Calculated properties

Task: estimate the EAM (force field) result for TaAg3 (space group Pm-3m) (uniaxially strained by +1.5% along [111]).
Answer: strain energy Es 1.857 meV per atom and uniaxial tensile stress (negative in compression) 2.275 GPa

Q: What does MACE-MPA-0 (machine-learned potential) give for a sheet of cadmium chloride (under an in-plane biaxial strain of -1%)?
A: The strain energy Es is 1.000 meV per atom and the mean in-plane stress (σxx + σyy)/2 (negative in compression) is -0.359 N/m.

Q: What does GGA-PBE give for ordered Ba0.5Ca0.5F2 (space group P4/mmm) (+3% isotropic strain within the (001) plane)?
A: The strain energy Es is 9.542 meV per atom and the mean in-plane stress (negative in compression) is 3.152 GPa.

Task: estimate the EAM (force field) result for ordered W0.8Mo0.2 (space group R-3m) (under biaxial strain of +2% in the (0001) plane, other dimensions fixed).
Answer: strain energy Es 26.00 meV per atom and mean in-plane stress (negative in compression) 12.50 GPa

Task: estimate the rev-vdW-DF2 result for ordered MoSe0.5Te1.5 (space group Imm2) (-1% isotropic strain within the (010) plane).
Answer: strain energy Es 2.582 meV per atom and mean in-plane stress (negative in compression) -1.649 GPa

Task: estimate the PET-MAD-S 1.6 (machine-learned potential) result for PbFCl (space group P63/mmc) (+1% uniaxial strain along [0001], other dimensions held).
Answer: strain energy Es 0.314 meV per atom and uniaxial tensile stress (negative in compression) 0.467 GPa

Q: What does rigid-ion Morse (force field) give for tetragonal γ-lithium aluminum oxide (under biaxial strain of +1.6% in the (001) plane, other dimensions fixed)?
A: The strain energy Es is 3.669 meV per atom and the mean in-plane stress (negative in compression) is 3.556 GPa.

Task: estimate the GGA-PBE result for cesium dihydrogen phosphate (space group P2_1/m) (under biaxial strain of +1.5% in the (001) plane, other dimensions fixed).
Answer: strain energy Es 0.706 meV per atom and mean in-plane stress (negative in compression) 0.823 GPa